a (211)-oriented Zr<sub>2</sub>N surface in P4<sub>2</sub>/mnm, no. 136 was studied in r²SCAN, where its WF equals 3.15 eV.

a (111)-oriented CoNi<sub>3</sub>H<sub>8</sub> surface in Pm-3m, no. 221 (nonmagnetic calculation) was studied in PBEsol, where its WF equals 5.25 eV.